formula & space group & functional & transverse speed of sound in a polycrystal [km/s] & elastic Debye temperature [K] \\
\hline
Rh$_4$PtIr$_3$ & R$\bar{3}$m & PBEsol & 3.291 & 452.9 \\
GaCo$_2$Sc$_3$ & P4/mmm & HSE06 & 3.709 & 470.2 \\